DFT results

Calculations on the (11-20) Ni5Pd surface (P-6m2, no. 187) (7.6 Å film) with HISS yield a density of states within about 0.2 eV of the Fermi level of 0.196 states/eV per atom, a spin polarisation near the Fermi level of -1.27 % and a largest spin moment on one atom of 1.018 μB.
Calculations on a (10-11) film of YSi2 (about 8 Å thick, with Sn for the outermost Si) with HISS yield a density of states within about 0.2 eV of the Fermi level of 0.373 states/eV per atom.
Calculations on the (100) Ni2CaP4 surface (Fddd, no. 70) (3.8 Å film) with r²SCAN+rVV10 yield a density of states within about 0.2 eV of the Fermi level of 0.318 states/eV per atom.
With r²SCAN+SOC, we obtain for the (10-10) face of AgF (silver monofluoride) (P63/mmc, no. 194) (10.6 Å film) a density of states within about 0.2 eV of the Fermi level of 0.091 states/eV per atom.
With DFT (r2SCAN), we obtain for the (110) CrNb4N5 surface (I4/m, no. 87) (9.7 Å film) a density of states within about 0.2 eV of the Fermi level of 0.399 states/eV per atom, a spin polarisation near the Fermi level of 4.31 % and a largest spin moment on one atom of 2.514 μB.
With hybrid DFT (HSE06), we obtain for the (0001) surface of Pd3Zn2Al2 (R-3m) (20.4 Å film) a density of states within about 0.2 eV of the Fermi level of 0.236 states/eV per atom.
Calculations on the (100) AlHf4P surface (I422, no. 97) (6.5 Å film) with DFT (PBEsol) yield a density of states within about 0.2 eV of the Fermi level of 0.728 states/eV per atom.
With r²SCAN+rVV10, we obtain for Al6Zn2Ni (P-62m, no. 189) a density of states within about 0.2 eV of the Fermi level of 0.277 states/eV per atom.
Calculations on TiNbSe (P4/nmm) with r²SCAN+D3(BJ) yield a density of states within about 0.2 eV of the Fermi level of 0.564 states/eV per atom.
Calculations on the (001) surface of Pt2Cu (Pnma) (12.2 Å film) with DFT (PBEsol) yield a density of states within about 0.2 eV of the Fermi level of 0.980 states/eV per atom.
Calculations on the (100) surface of Mo3CrC4 (Imm2) (4.3 Å film) with HLE17 yield a density of states within about 0.2 eV of the Fermi level of 0.626 states/eV per atom.
Calculations on Ni2SmSi2 (I4/mmm, no. 139) with DFT (PBEsol) yield a density of states within about 0.2 eV of the Fermi level of 2.388 states/eV per atom, a spin polarisation near the Fermi level of 67.39 % and a largest spin moment on one atom of 5.432 μB.
Calculations on the (010) In5Cu2Sr surface (C2/m, no. 12) (7.8 Å film) with hybrid DFT (HSE06) yield a density of states within about 0.2 eV of the Fermi level of 0.414 states/eV per atom.
With DFT (r2SCAN), we obtain for the (010) Al4RhIr surface (C2/m, no. 12) (5.4 Å film) (remark: doubtful) a density of states within about 0.2 eV of the Fermi level of 0.577 states/eV per atom.
Calculations on the (001) Zr4HfC4 surface (I4/m, no. 87) (9.3 Å film) with DFT (PBEsol) (remark: doubtful) yield a density of states within about 0.2 eV of the Fermi level of 0.379 states/eV per atom.
Calculations on the (101) surface of Zr2TiZn3 (P4/mmm) (12.2 Å film) with vdW-DF3-opt1 yield a density of states within about 0.2 eV of the Fermi level of 0.968 states/eV per atom.
With hybrid DFT (HSE06), we obtain for the (110) W4V5Nb surface (P4/mmm, no. 123) (6.5 Å film) (remark: doubtful) a density of states within about 0.2 eV of the Fermi level of 0.819 states/eV per atom.
Calculations on the (010) MoWTa3 surface (C2/m, no. 12) (6.8 Å film) with DFT (PBEsol) yield a density of states within about 0.2 eV of the Fermi level of 0.967 states/eV per atom.
With DFT (PBEsol), we obtain for a thin (10-10)-oriented layer of In6MgCa2 (about 11 Å thick (on the ordered crystal's own axes), with Ga for the outermost In) a density of states within about 0.2 eV of the Fermi level of 0.401 states/eV per atom.
Calculations on the (110) AlCo2Ru surface (Fm-3m, no. 225) (8.2 Å film) with TASK yield a density of states within about 0.2 eV of the Fermi level of 0.599 states/eV per atom, a spin polarisation near the Fermi level of -35.35 % and a largest spin moment on one atom of 1.757 μB.
With DFT (PBEsol), we obtain for the (101) Pb2Lu surface (I4/mmm, no. 139) (7.3 Å film) a density of states within about 0.2 eV of the Fermi level of 0.837 states/eV per atom.
With WC, we obtain for the (11-20) Ni2CoRu surface (P-6m2, no. 187) (6.4 Å film) a density of states within about 0.2 eV of the Fermi level of 1.507 states/eV per atom, a spin polarisation near the Fermi level of -44.07 % and a largest spin moment on one atom of 1.913 μB.
With TM, we obtain for the (101) surface of Ta2NbAl2 (P4/mbm) (12.4 Å film) a density of states within about 0.2 eV of the Fermi level of 0.520 states/eV per atom.
Calculations on the (110) Mo3Nb2Ta surface (P4/mmm, no. 123) (6.8 Å film) with DFT (r2SCAN) yield a density of states within about 0.2 eV of the Fermi level of 1.084 states/eV per atom.